Computed values

Mg2Hg (space group I41/amd) / DFT-r2SCAN / total magnetic moment per atom 0.00 μB per atom
PbMgO(TeO<sub>3</sub>) (space group No. 62) / r2SCAN+rVV10 / total magnetic moment per atom 0.00 μB per atom
CsNaTe (space group No. 129) / r2SCAN+rVV10 / total magnetic moment per atom 0.00 μB per atom
ScHf2ZrN4 (space group P4/mmm) / DFT-r2SCAN / total magnetic moment per atom 0.00 μB per atom
TiTaB4 (space group P6/mmm) / DFT-r2SCAN / total magnetic moment per atom 0.00 μB per atom
Ra<sub>2</sub>SrHf<sub>3</sub>O<sub>9</sub> (space group No. 69) / DFT-r2SCAN / total magnetic moment per atom 0.00 μB per atom
Cu<sub>2</sub>Mg(BO<sub>3</sub>)<sub>2</sub> (space group No. 58) / DFT-r2SCAN / total magnetic moment per atom 0.00 μB per atom
Hg<sub>6</sub>TaTe<sub>4</sub>F<sub>9</sub> (space group No. 156) / DFT-r2SCAN / total magnetic moment per atom 0.00 μB per atom
RbNaMg<sub>2</sub>F<sub>6</sub> (space group No. 146) / DFT-PBEsol / total magnetic moment per atom 0.00 μB per atom
Cs2NaGaSb2 (space group Ibam) / r2SCAN+rVV10 / total magnetic moment per atom 0.00 μB per atom
KAu (space group No. 63) / r2SCAN+rVV10 / total magnetic moment per atom 0.00 μB per atom
CaLaN2H (space group R3m) / DFT-PBEsol / total magnetic moment per atom 0.00 μB per atom
LiTlI2 (space group I4/mcm) / r2SCAN+rVV10 / total magnetic moment per atom 0.00 μB per atom
KAg<sub>2</sub>As (space group No. 139) / DFT-r2SCAN / total magnetic moment per atom 0.00 μB per atom
MoCuGa4 (space group I4/mmm) / DFT-r2SCAN / total magnetic moment per atom 0.00 μB per atom
LiMg<sub>2</sub>AlS<sub>4</sub> (space group No. 65) / DFT-r2SCAN / total magnetic moment per atom 0.00 μB per atom
ThHfTiO6 (space group Cm) / DFT-r2SCAN / total magnetic moment per atom 0.00 μB per atom
Zr2SnB (space group P63/mmc) / DFT-r2SCAN / total magnetic moment per atom 0.00 μB per atom
KSnAs<sub>3</sub>O<sub>6</sub> (space group No. 146) / DFT-r2SCAN / total magnetic moment per atom 0.00 μB per atom
LiCuTe (space group No. 129) / r2SCAN+rVV10 / total magnetic moment per atom 0.00 μB per atom
MoMnRuRh (space group No. 99) / DFT-r2SCAN / total magnetic moment per atom 0.00 μB per atom
hexagonal BaBr2 (space group P-62m) / r2SCAN+rVV10 / total magnetic moment per atom 0.00 μB per atom
Ca<sub>3</sub>Tl (space group No. 225) / DFT-r2SCAN / total magnetic moment per atom 0.00 μB per atom
Hf<sub>3</sub>TaAg<sub>2</sub> (space group No. 99) / DFT-r2SCAN / total magnetic moment per atom 0.00 μB per atom